DFT results

1. 4H-silicon carbide (P6_3mc), B interstitial, 4H polytype, charge state +2, C_3v symmetry: PBEsol at r2SCAN's lattice ⟨d(B–C)⟩ over 3 C neighbors of the defect B 1.665 Å